Computed values

Q: What does ωB97M-V/SMD//B3LYP-D4 with no outer waters give for [VO2Cl2]− in water (singlet, tetrahedral structure)?
A: The Wiberg bond order from V to Cl is 0.71, the lowest Wiberg bond order from V to oxo is 1.82 and the highest Wiberg bond order from V to oxo is 1.83.